Simulation summary

| Formula | Space group | Method | Remark | Heat of formation [eV atom⁻¹] |
|---|---|---|---|---|
| AlCu2Zr | P6_3/mmc, No. 194 | r²SCAN | - | -0.40 |
| ZnZrSb2 | Amm2, No. 38 | MS-PBEl | doubtful: it includes the strain energy of another functional's geometry | -0.40 |